Calculated properties

gaseous Ga(SiMe3)Cl2 (name: dichloro(trimethylsilyl)gallium) was studied in G0W0@ωB97X-D3(BJ)//ωB97X-D3(BJ) (remark: not checked against measurements), where its binding energy of occupied level 14 (counted from the highest, with levels of like energy grouped) equals 23.5 eV, its binding energy of occupied level 15 (counted from the highest, with levels of like energy grouped) equals 24.0 eV, its binding energy of occupied level 16 (counted from the highest, with levels of like energy grouped) equals 24.6 eV, its binding energy of occupied level 17 (counted from the highest, with levels of like energy grouped) equals 26.9 eV and its binding energy of occupied level 18 (counted from the highest, with levels of like energy grouped) equals 26.9 eV.

Within G0W0@ωB97X-D3(BJ)//ωB97X-D3(BJ), gaseous GeMe3(OtBu) (name: (tert-butoxy)trimethylgermane) (remark: not checked against measurements) is found to have a binding energy of occupied level 14 (counted from the highest, with levels of like energy grouped) of 22.2 eV, a binding energy of occupied level 15 (counted from the highest, with levels of like energy grouped) of 22.9 eV, a binding energy of occupied level 16 (counted from the highest, with levels of like energy grouped) of 24.7 eV and a binding energy of occupied level 17 (counted from the highest, with levels of like energy grouped) of 29.9 eV.

gaseous InCl2(OCH2CF3) (name: dichloro(2,2,2-trifluoroethoxo)indium) was studied in G0W0@ωB97X-D3(BJ)//ωB97X-D3(BJ) (remark: not checked against measurements), where its binding energy of occupied level 14 (counted from the highest, with levels of like energy grouped) equals 17.7 eV, its binding energy of occupied level 15 (counted from the highest, with levels of like energy grouped) equals 17.8 eV, its binding energy of occupied level 16 (counted from the highest, with levels of like energy grouped) equals 19.6 eV, its binding energy of occupied level 17 (counted from the highest, with levels of like energy grouped) equals 21.0 eV, its binding energy of occupied level 18 (counted from the highest, with levels of like energy grouped) equals 22.8 eV and its binding energy of occupied level 19 (counted from the highest, with levels of like energy grouped) equals 24.4 eV.